First-principles data

GW (G0W0 from r2SCAN) gives a (001)-oriented surface of SrO2 (space group Immm) (9.7 Å thick film) (remark: doubtful) a calculated band gap of 4.42 eV.
HSE predicts that a (110)-oriented surface of MgHfPtZn (space group F-43m) (9.1 Å thick film) has a calculated band gap of 0.00 eV.
HSE12s gives Ga3Al2As4Sb (space group Cm) a calculated band gap of 1.60 eV.
GGA-PBEsol gives Mg5S4Se (space group I4/mmm) a calculated band gap of 2.49 eV.
HSE predicts that a (11-20)-oriented surface of BaIr2PdGa4 (space group R-3m) (6.4 Å thick film) has a calculated band gap of 0.00 eV.
HSE predicts that a (100)-oriented surface of Hf5RhSb2 (space group I4/mcm) (10.9 Å thick film) has a calculated band gap of 0.00 eV.
GGA-PBEsol predicts that a (110) surface slab of TaPt5 (thickness ≈ 14 Å, indexed as {311} in the underlying cubic cell, Pd substituted for the outermost Pt) has a calculated band gap of 0.00 eV.
DD-RSH-CAM gives Ca2H3F (space group Pmc21) a calculated band gap of 5.97 eV.
HSE predicts that the (10-10) surface of MgYAu2 (space group P63/mmc) (4.0 Å film) has a calculated band gap of 0.00 eV.
GGA-PBEsol gives a (0001)-oriented surface of TaRu3 (space group P63/mmc) (8.7 Å thick film) a calculated band gap of 0.00 eV.
r²SCAN gives a (100)-oriented surface of Sc2MoGa5 (space group I4mm) (12.3 Å thick film) a calculated band gap of 0.00 eV.
GGA-PBEsol gives BaInBi (space group P3m1) a calculated band gap of 0.42 eV.
HISS predicts that a (10-10)-oriented surface of EuCdSn (space group P63mc) (4.2 Å thick film) has a calculated band gap of 0.00 eV.
HISS predicts that a (11-20) surface slab of TiAuAl (roughly 11 Å in thickness, outermost Al sites occupied by Ga) has a calculated band gap of 0.00 eV.
HSE gives CrWCN (space group P3m1) a calculated band gap of 0.00 eV.
SOGGA11 predicts that Ni2AgSn4 (space group C2/m) has a calculated band gap of 0.00 eV.
HSE predicts that a (100) surface slab of ScCoC2 (roughly 12 Å in thickness, outermost Co sites occupied by Ni) has a calculated band gap of 0.00 eV.
r²SCAN gives CoPdSb2 (space group P-3m1) a calculated band gap of 0.00 eV.
r²SCAN gives a (10-10)-oriented surface of ZrIrAs (space group P-62m) (17.0 Å thick film) a calculated band gap of 0.00 eV.
HSE gives La3BiSe2 (space group P-3m1) a calculated band gap of 0.00 eV.
HSE06+D3(BJ) predicts that a sheet of Pt3TiTeSe7 (space group Cm) (2 layers) has a calculated band gap of 0.63 eV.
HSE12s gives a (0001) film of TaRh3 (about 11 Å thick) a calculated band gap of 0.00 eV.
HSE gives NdPdGe2 (space group Cmcm) a calculated band gap of 0.00 eV.
r²SCAN predicts that a (11-20)-oriented surface of La2PdNiSb2 (space group P-6m2) (6.7 Å thick film) has a calculated band gap of 0.25 eV.